Computed values

- amorphous SiO2 with 4.1 OH groups/nm², C atom (in C8H11O2Si; bonded to 2 C and Si) of the adsorbed product of the step O-H* + SiPh(OMe)3 → O-SiPh(OMe)2* + MeOH, coverage 0.69 per nm²: r2SCAN ΔSCF on r2SCAN+rVV10 geometries (remark: its lab check passed, but had no case like this; one small patch, and a learned potential made the glass; the surface is metastable, as it has a lower form; the product may have lower forms) C 1s BE (vs. E_vac of the adsorbate-free surface, one-point calibration to experiment) 289.56 eV
- gaseous (2,4-dimethylpentadienyl)(ethylcyclopentadienyl)ruthenium (Ru(EtCp)(dmpd)), C atom (bonded to H, 2 C and Ru; C-C 1.43 Å, C-Ru 2.22 Å; one of 2 alike), isolated molecule: r2SCAN ΔSCF on r2SCAN+rVV10 geometries (remark: its lab check passed, but lacked some of these elements) C 1s ionization potential (IP, relative to vacuum, aligned to one experimental line) 289.78 eV, ΔBE(C 1s) vs. gas-phase CH4 (reference C bonded to 4 H) -1.06 eV, C 1s initial-state shift vs. C bound to 4 H in CH4(g) 0.82 eV, electronic relaxation part of the carbon 1s XPS shift, referenced to C attached to 4 H in CH4 vapour -1.88 eV
- adsorbate-free Al (111) facet, C atom (bonded to 3 H and C; one of 2 alike) of intact adsorbed acetylacetone (enol), coverage 0.91 per nm²: r2SCAN ΔSCF on r2SCAN+rVV10 geometries (remark: its lab check passed, but had no case like this; the hole is probably overscreened in this small cell) C 1s binding energy (referenced to the Fermi level, calibrated to one measured line) 285.27 eV
- adsorbate-free Mo (110) facet, C atom (in C6H5CoO; bonded to H, 2 C and Co; one of 5 alike) of the adsorbed product of the step CoCp(CO)2 → Co(C5H5)(CO)* + CO*, coverage 0.89 per nm²: RPBE ΔSCF on r2SCAN+rVV10 geometries (remark: its lab check passed, but had no case like this; the product may have lower forms) C 1s binding energy (referenced to the Fermi level, calibrated to one measured line) 284.65 eV
- adsorbate-free (111) surface of CoSi2 with Si/Co/Si as its top three atomic layers, C atom (bonded to 3 H and Al, and to Co of the surface) of intact adsorbed AlMe3, coverage 0.91 per nm²: r2SCAN ΔSCF on r2SCAN+rVV10 geometries (remark: its lab check passed, but had no case like this; at best metastable, as a reacted form is lower) C 1s binding energy (referenced to the Fermi level, calibrated to one measured line) 283.73 eV
- clean Si(100)-p(2×2) surface with asymmetric dimers, C atom (in CH3; bonded to 3 H, and to Si of the surface) of reacted AlMe2(OiPr) (split into C4H10AlO (on Si) and CH3 (on Si)), coverage 0.85 per nm²: HSE06 ΔSCF on r2SCAN+rVV10 geometries (remark: its lab check passed, but had no case like this; other products may be lower) C 1s BE (vs. E_vac of the adsorbate-free surface, one-point calibration to experiment) 289.03 eV
- bare Ru(0001), C atom (bonded to 3 H and N; one of 4 alike) of intact adsorbed Hf(NEtMe)4, coverage 0.63 per nm²: RPBE ΔSCF on r2SCAN+rVV10 geometries (remark: its lab check passed, but had no case like this) C 1s binding energy (referenced to the Fermi level, calibrated to one measured line) 285.32 eV
- Ir(111), with a quarter layer of O in fcc hollows (2×2), C atom (bonded to O and Co, and to O of the surface) of intact adsorbed CoCp(CO)2, coverage 0.98 per nm²: r2SCAN ΔSCF on r2SCAN+rVV10 geometries (remark: its lab check passed, but had no case like this; partly dissociated, with a bond stretched by over 18%; at best metastable, as a reacted form is lower; a bond of the surface opens) C 1s binding energy (referenced to the Fermi level, calibrated to one measured line) 286.20 eV